Computed values

r2SCAN gives a (012) slab of AuAc₂ (Pnma) an E_vac − EF of 2.72 eV.
r2SCAN gives a (110) slab of Ga₃PtRu₂ (Cmmm) an E_vac − EF of 4.50 eV.
PBEsol predicts that the (10-10) surface of Zr3Ta2Zn3C (P63/mcm) has an E_vac − EF of 4.90 eV.
r2SCAN predicts that a (021) slab of NiCo₃Mn₂ (Cmmm) has an E_vac − EF of 3.94 eV.
r2SCAN gives a (110) slab of AlIrOsZr (F-43m) an E_vac − EF of 4.38 eV.
r2SCAN predicts that a (001) slab of Zr₄Ge₃Si₅ (I-4m2) has an E_vac − EF of 4.42 eV.
r2SCAN gives a (01-12) slab of epsilon-Hf₃N₂ an E_vac − EF of 3.60 eV.
r2SCAN predicts that a (100) slab of SnNi₄Y (F-43m) (nonmagnetic calculation) has an E_vac − EF of 3.28 eV.